Calculated properties

* CoNiAl3 in Imm2, (100)-plane biaxial strain: +1%, cell clamped out of plane: r²SCAN mean nearest-neighbour distance 2.414 Å, min. Co–1NN distance 2.408 Å, maximum distance from Co to its first-shell neighbors 2.449 Å